First-principles data

CuInP2S6-type monolayer of CuAlP2S6, in a form with the mobile ion in the middle plane, moved towards the other metal, on the polar form's lattice by PBEsol (remark: not checked against measurements) -> total-energy difference E_tot − E_tot(polar) 136.73 meV per 10-atom cell
beta-N4Si3 (space group P6_3/m, no. 176), pair made of substitutional C on the Si site and substitutional Ti on the Si site, μ_tot(q = -1) = 1 μB, μ_tot(q = -2) = 0 μB, q = -2 in a metastable atomic configuration by r²SCAN (remark: it has rearranged away from the named sites; a lower electronic state was found; such energies were too low in their lab check) -> vertical excitation energy from the defect level to the CBM, initial charge state -2 2.90 eV, vertical photoluminescence energy for hole capture at charge -2 2.09 eV
reaction Cu(CH3N(CH3)CH2C(CH3)O)* → Cu* + CH3N(CH3)CH2C(CH3)O* on Al/Cu-terminated η2-CuAl(001) (axes b < c < a) by optB88-vdW//rev-vdW-DF2 (remark: the same calculation in rev-vdW-DF2 missed its lab check; the saddle has no imaginary mode on a rigid slab) -> reaction barrier measured from the adsorbed reactant 0.57 eV
the reaction AlCpI2* → AlCpI* + I* on Al-terminated Ni2Al3(10-11) by optB88-vdW//rev-vdW-DF2 (remark: this method puts whole depositions too far uphill; an adsorbate's ring lies on the surface, and has nearly left its metal) -> surface reaction energy ΔE, each adsorbate in its own cell -0.26 eV
interstitial Y atom in a-SiO2 with an OH:Si ratio of 1:6, in the +1 charge state, mean over the most stable site of each cell by r²SCAN (remark: this method missed its lab check; the glass is a bond-switching model) -> separation of the yttrium atom from its closest neighbor 2.03 Å
polar Pca2_1 Hf0.5Zr0.5O2(111) slab between the (0001) faces of two ruthenium electrodes shorted together, 6 cation monolayers, chemically ordered alloy, epitaxially strained hcp Ru, ideal abrupt monodomain, nonpolar reference cubic fluorite, Pt substituted for the electrode metal in the plane next to the film at the top interface, P pointing toward the bottom, away from the top interface by LDA on r2SCAN+rVV10 geometries (remark: not checked against measurements) -> top-interface electron barrier change from the unmodified interface 0.48 eV
hydroxylated monoclinic HfO2 (-111) with terminal and bridging OH densities of 2.3 and 2.3 nm⁻² respectively, reaction O-H* + AlHMe2 → O-AlMe2* + H2 (first ligand exchange), cell area 1.31 nm² by RPBE//r2SCAN+rVV10 (remark: not checked against measurements) -> reactant E_ad (negative for exothermic adsorption) -1.13 eV, E(separated products) − E(separated reactants) -2.11 eV, net energy change for adsorption plus surface reaction, starting from separated reactants and excluding product desorption -2.05 eV, ΔE for desorption of the volatile product -0.06 eV
β-Ga2O3, pair made of substitutional S on the O site and H in an interstitial position, at the O site with 3 Ga neighbors (average distance 1.91 Å), spin moment 0 μB in the +3 charge state and 1 μB in the +2 charge state by HISS (remark: a lower electronic state was found; one charge is never the lowest (negative U); the pair isn't bound at some charges; one vibration describes it poorly; the host also self-traps holes; from an extrapolated curve; such barriers missed their lab check, and real ones can be far lower) -> Marcus barrier for hole capture in charge state +2 0.04 eV
loss of one Br atom from adsorbed MoO2Br2 to the Mo(321) surface, leaving MoO2Br* and Br*, at a boron precoverage of 16.2 atoms per nm², supercell area of 1.11 nm² by harmonic transition-state theory on optB88-vdW//rev-vdW-DF2 (remark: the same calculation in rev-vdW-DF2 missed its lab check on clean surfaces' barriers; the search may have missed a lower arrangement of the layer; may be too fast, as any rise to the separated fragments isn't counted) -> log10 of the probability of reaction per surface impingement from the gas at 300 °C 0.0
amorphous indium-zinc oxide (1:2 In:Zn), O atom (bonded to 3 In and 1 Zn; 3.75 Å from the defect) at an O vacancy with two H 4.3 Å away (charge 0; as two H on metals; the missing O was bonded to 4 In; the metals nearest to the vacant site are In at 2.2 Å, In at 2.7 Å, In at 2.7 Å, In at 2.9 Å and Zn at 3.0 Å) by r²SCAN (remark: such values missed their lab check; a learned potential made the glass; includes a lasting rearrangement of the glass) -> ¹⁷O C_Q 2.37 MHz, quadrupole asymmetry parameter η 0.47
heavily doped InAs (F-43m) with 3.12% substitution of In by Y ([Y] = 5.6×10²⁰ cm⁻³), periodic doping, neutral charge state, lattice vectors held at pristine r2SCAN+rVV10 values, SOC off by HSE06 on r2SCAN geometries (remark: not checked against measurements) -> root-mean-square matrix element for electron scattering by dopants, multiplied by the cell volume, at wavevector transfer 0.90 Å⁻¹ and 1.27 eV from the band edge 110 eV Å³
SrO (space group Fm-3m), cleavage on the (211) plane, with a stepped cut in a cell of 7.30 × 8.94 Å by HSE06 on r2SCAN geometries (remark: not checked against measurements; may depend on the slab's thickness) -> work of cleavage into two relaxed surfaces with the energetically most favourable structure found at the r2SCAN level 2.41 J m-2
hydroxylated hexagonal La2O3(0001), with 10.0 OH per nm², C atom (in C6H16N2Zr; bonded to 2 H, N and C; one of 2 alike) of the adsorbed product of the step O-H* + O-Zr(NEtMe)3* → (O)2Zr(NEtMe)2* + HNEtMe (earlier: Zr(NEtMe)4 binds at O-H and loses NEtMe as HNEtMe), coverage 0.83 per nm² by r2SCAN on r2SCAN+rVV10 geometries (remark: one of several forms of this termination; the surface is metastable, as it has a lower form; the product may have lower forms; a little less sure, as it converged slowly) -> final-state Bader charge of C, including the core-hole charge -0.71 e, ΔN_Bader of the adsorbate (core-hole state minus ground state, overestimates charge transfer) 0.14
amorphous multicomponent oxide with In, Ga and Zn cations in a mole ratio of 1:3:2, O atom (bonded to 2 In and 1 Ga; 2.88 Å from the defect) at an O vacancy holding one H (charge -1; as H on metal; the missing O was bonded to 2 In, 1 Ga and 1 Zn; nearest metals Ga at 2.1 Å, In at 2.2 Å, Zn at 2.2 Å, In at 2.4 Å and Zn at 3.2 Å) by r²SCAN (remark: not checked against measurements; a learned potential made the glass; it may ionize in a larger cell; metals trap two of the electrons, and in HSE06 such forms are almost never as stable as charge +1; without the cell's charged background, about 0.2 eV higher per unit of positive charge; with the core hole its sign may differ) -> O 1s binding energy shift without final-state effects, relative to the O average in the defect-free film 0.07 eV, initial-state chemical shift of the O 1s XPS binding energy from the same atom's defect-free value 0.04 eV
gas-phase TS for protolytic formation of Ta(CH3O)(NH2)4 from Ta(CH3O)2(NH2)3 and NH3 with release of CH3OH, singlet pathway by ωB97X-D3(BJ) -> H-O distance (forming bond) 1.16 Å, MBO(H···O) for the bond being formed 0.54
amorphous indium-gallium oxide (1:5 In:Ga), random atom, pristine structure by HSE06 ΔSCF on r2SCAN geometries (remark: not checked against measurements; a learned potential made the glass) -> average In 3d binding energy shift of 16 sites with respect to the In average in the defect-free film -0.01 eV, In 3d core-level binding energy shift relative to the In average in the defect-free film (minimum over 16 sites) -0.52 eV, ΔBE(In 3d) relative to the In mean in the defect-free film (max of 16 sites) 0.39 eV, In 3d ΔBE spread (1σ over 16 sites) 0.26 eV, ΔE_B(In 3d) relative to the In average in the defect-free film (mean of the 5 sites coordinated to 5 O) 0.13 eV, ΔE_B(In 3d) relative to the In average in the defect-free film (mean of the 11 sites coordinated to 6 O) -0.07 eV
amorphous Al2O3/amorphous InGaZn4O7 heterostructure, O atom (bonded to 1 N at 1.54 Å and 2 Al at 1.77 to 1.84 Å; bonded to the added N; 5.1 Å into the amorphous Al2O3 from the interface) at an O vacancy with added N (charge +1; 5.3 Å into the amorphous Al2O3 from the interface) in a stack by r2SCAN ΔSCF on HSE06 geometries (remark: atoms' shifts narrowly missed their lab check; one small model of the interface) -> O 1s core-level shift (CLS) referenced to the same atom in the defect-free cell 2.23 eV
amorphous multicomponent oxide with In, Ga and Zn cations in a mole ratio of 1:3:6, Ga atom (bonded to 4 O at 1.77 to 1.88 Å), non-defective cell, melt-quench realization 6 by LAK on r2SCAN geometries (remark: such values missed their lab check; a learned potential made the glass; the sign means little, as η is near 1) -> ⁷¹Ga quadrupolar coupling constant C_Q -16.2 MHz
zinc-blende GaAs (space group F-43m), N on As's site next to O on As's site, charge +1, Cs symmetry, atom: the defect's O, with 3 Ga as neighbours by r²SCAN -> on-site force constant along the stiffest axis (all other atoms fixed) 9.16 eV/Å², middle eigenvalue of the on-site force-constant matrix with all other atoms held fixed 8.79 eV/Å², minimum principal value of the onsite force-constant tensor Φ_ii (all other atoms clamped) 3.74 eV/Å²
anatase TiO2(001) with a terminal hydroxyl coverage of 4.7 OH/nm², reaction OH* + MeOH → OMe* + H2O (surface group's replacement), 1.28 nm² supercell by transition-state theory on HSE06-D3(BJ)//r2SCAN+rVV10 (remark: not checked against measurements) -> log10 of the rate in s⁻¹ per unoccupied site for gas-phase reactant at 1 Torr crossing the barrier at 100 °C 4.0, log10 of the rate in s⁻¹ per unoccupied site for gas-phase reactant at 1 Torr crossing the barrier at 200 °C 3.4, log10 of the rate in s⁻¹ per unoccupied site for gas-phase reactant at 1 Torr crossing the barrier at 300 °C 3.1, log10 of the rate in s⁻¹ per unoccupied site for gas-phase reactant at 1 Torr crossing the barrier at 400 °C 2.9, common logarithm of the rate constant in s⁻¹ for the adsorbed reactant to cross the barrier at 100 °C 5.5, common logarithm of the rate constant in s⁻¹ for the adsorbed reactant to cross the barrier at 200 °C 7.0
hexagonal Zr (space group P6_3/mmc, no. 194), La diffusing by the vacancy mechanism, on the Zr sublattice, in a pair with one Zr vacancy by optB86b-vdW on r2SCAN geometries (remark: the same calculation in r2SCAN missed its lab check on differences between solutes) -> intrinsic diffusion activation energy (equilibrium vacancies) 2.51 eV, extrinsic diffusion activation energy (fixed vacancy concentration) 0.34 eV
NO on Rh(111) at an initial Cp coverage of 1.9 nm⁻², supercell area of 1.57 nm² by RPBE//rev-vdW-DF2 (remark: the same calculation in rev-vdW-DF2 missed its lab check on clean surfaces) -> E_ads (negative if bound) -2.02 eV
substitutional oxygen on the carbon site in the vicinity of the polar-face 4H-SiC/SiO2 interface, 0.5 Å into the 4H-SiC from interface 1, the Si face, (0001), of 4H-SiC against SiO2, at a site bonded to 4 Si, Fermi level at the VBM of 4H-SiC, against O2 molecules and graphite by HISS (remark: one site in one model; its depth differs with its charge; not checked against measurements) -> formation energy of the defect with charge q = +1 -2.96 eV
gaseous Zr(NHMe)(NMe2)3, name: tris(dimethylamido)(methylamido)zirconium by PBE0-D3(BJ)//ωB97X-D3(BJ) (remark: not checked against measurements) -> vertical ionization energy 7.03 eV, adiabatic ionization energy 6.61 eV
Ru at the Σ5 (001) twist grain boundary in fcc Ir, 1.35 solute atoms per nm² by PBEsol (remark: the same calculation in r2SCAN missed its lab check) -> segregation energy at the most stable site, relative to the most stable site in bulk Ir (negative = bound) -0.04 eV
individual Ge atom on an uncovered TaC(100) substrate by r2SCAN+rVV10 -> shortest distance to an C atom at the most stable adsorption site 1.98 Å, vertical adatom height in the most favourable adsorption site, referenced to the clean surface's outermost atom 1.82 Å, Bader charge in the most favourable adsorption site -0.10 e, size of the adatom's Hirshfeld spin moment at its lowest-energy binding site 0.00 μB
low-cristobalite SiO2 (101) facet terminated by single silanols at 4.9/nm², N atom (in H5N2Si; bonded to 2 H and N; accepting an H bond from O, donating an H bond to O) of the adsorbed product of the step O-SiH3* + N2H4 → O-SiH2(NHNH2)* + H2 (earlier: SiH3(NiPr2) binds at O-H and loses NiPr2 as HNiPr2), surface concentration Γ = 0.61 nm⁻² by r2SCAN ΔSCF on r2SCAN+rVV10 geometries (remark: its lab check passed, but had no case like this; the product may have lower forms) -> N 1s binding energy (referenced to the vacuum level of the adsorbate-free surface, calibrated to one measured line) 406.28 eV
bare Au(111), ordered monolayer of the phosphonic acid C11H25O3P (R-PO(OH)2 → RPO3H* + ½ H2, R = undecyl), 3.43 molecules per nm², 1 per cell by BEEF-vdW on rev-vdW-DF2 geometries (remark: not checked against measurements; without the herringbone reconstruction) -> monolayer formation energy per molecule from the uncoated substrate and the vapor (negative values favorable) -0.71 eV, WF of the uncoated surface 5.35 eV
W (space group Im-3m, no. 229), ordered alloy with Cu on 1 of 16 W sites, W15Cu (Pm-3m), neutral cell, [100] uniaxial tension with lateral and shear stresses relaxed by r²SCAN -> true tensile stress at 1% strain 3.81 GPa, true tensile stress at 2.5% strain 9.00 GPa, true tensile stress at 5% strain 16.3 GPa, true tensile stress at 7.5% strain 21.6 GPa, true tensile stress at 10% strain 24.4 GPa, true tensile stress at 12.5% strain 25.3 GPa
amorphous In-Zn oxide (In:Zn = 2:1), In atom (neighbours O at 2.05, 2.12, 2.14, 2.27 and 2.45 Å; H at 1.87 Å; nearest metal Zn at 3.25 Å; 1.87 Å from the defect) at an O vacancy holding two H (charge +2; as one H on metal and a hydroxyl; the missing O was bonded to 4 In; nearest metals In at 1.9 Å, In at 2.0 Å, In at 2.4 Å, In at 2.6 Å and In at 3.3 Å) by HSE06 on r2SCAN geometries (remark: such values missed their lab check, which had only other elements; a learned potential made the glass; includes a lasting rearrangement of the glass) -> C_Q (e²qQ/h) of ¹¹⁵In -225 MHz, quadrupole asymmetry parameter η 0.43
amorphous-phase Zr2Al2O7, one Kr atom, at rest in the lowest-energy site of one cell, centered 2.19 Å from the nearest atom of the pristine glass, shortest contact Kr–O 2.61 Å by r2SCAN+rVV10 (remark: a learned potential made the glass; bonds of the glass change) -> guest harm. vib. freq. (highest, glass fixed) 180 1/cm, harmonic vibrational frequency of the guest's 2nd highest mode with the glass atoms frozen 180 1/cm, 3rd highest harmonic vibrational wavenumber of the guest in the rigid glass 100 1/cm
subsurface interstitial H under the Al/Ru-terminated RuAl(110) surface, 1.3 H atoms/nm², most stable site 2.15 to 4.3 Å deep by BEEF-vdW on rescaled rev-vdW-DF2 geometries (remark: the same calculation in rev-vdW-DF2 missed its lab check on pure metals) -> energy change per hydrogen atom absorbed from H2 gas (negative if energy is released) 0.56 eV, energy relative to adsorbed H 1.05 eV